Computed values

We ran r²SCAN on the (010) surface of LaCrOSe2 in C2/m (7.7 Å film) and found that its magnetic moment is 0.70 μB/atom.
When a Br_Se center (site 5 of 6) in monoclinic ordered Mg0.5Cd0.5Se in #8 (substitution level 1/18) is calculated with HSE, the computed widest gap near the Fermi level is 2.274 eV and the computed gap between filled and empty levels is 0.000 eV.
We ran HSE on the (11-20) surface of rhombohedral titanium molybdenum carbide (TiMoC) in #160 (9.1 Å thin film) (remark: doubtful: the cells may differ in a second way, such as a distortion that only some of them made, so their differences needn't come from the stated change) and found that its density of states within about 0.2 eV of the Fermi level is 0.448 states/eV per atom.
When a neutral Ag_Zr center (14-fold site) in tetragonal Zr4PtAg intermetallic in #123 (24 atoms per supercell, pure elements as reference) is calculated with MACE-MPA-0 (machine-learned potential), the formation energy is 0.72 eV.
When monoclinic niobium diphosphide(110) surface in #12 (12.0 Å thin film) is calculated with GGA-PBEsol, the work function is 5.03 eV.
We ran r²SCAN on an As_S center (site 3 of 6) in trigonal magnesium cadmium zinc sulfide (MgCd2Zn3S6) in #156 (substitution level 1/24) (remark: doubtful: the moment doesn't fit the electron count, so bands are partly filled on this k-mesh) and found that its net spin moment of the cell is 0.778 μB and its largest spin moment on one atom is 0.251 μB.
When orthorhombic GaAl2As2Sb(010) surface in #44 (12.4 Å thin film) is calculated with HSE12s, the computed band gap is 1.19 eV.
When La2Co2BC3 in P1 is calculated with r²SCAN, the mean distance from B to its nearest neighbour is 1.479 Å.
We ran PET-OMat-S (machine-learned potential) on a Si_Sn center (11-fold site) in rhombohedral Sc2Rh3Sn2 intermetallic in #160 (substitution level 1/8) and found that its substitution energy is 0.18 eV.
When a neutral P_As center in a sheet of AsP5 (supercell size: 30 atoms) is calculated with BEEF-vdW, the computed widest gap near the Fermi level is 1.085 eV and the computed gap between filled and empty levels is 1.085 eV.
We ran r²SCAN on rhombohedral ordered In0.5Ga0.5P0.25Sb0.75(11-20) surface in #166 (9.9 Å thin film) and found that its surface energy is 0.52 J/m2.
We ran LDA on orthorhombic hafnium zirconium vanadium antimonide (Hf4Zr2VSb2) in #38 and found that its density of states within about 0.4 eV of the Fermi level is 0.813 states/eV per atom.
When PbCdSTe in Pmm2 is calculated with HISS+SOC, the computed widest gap near the Fermi level is 0.474 eV and the computed gap between filled and empty levels is 0.474 eV.
We ran GGA-PBEsol on monoclinic hafnium titanium nitride (Hf2TiN2) in #12 and found that its volume is 12.8 Å³/atom.
When tetragonal zirconium tungsten germanide (Zr4WGe3) in #140 is calculated with GGA-PBEsol, the formation energy is -0.74 eV/atom.
We ran HISS on a neutral O vacancy (site 2 of 4) in LaScGe2O7 in C2 (33-atom cell) and found that its computed widest gap near the Fermi level is 5.022 eV and its computed gap between filled and empty levels is 5.022 eV.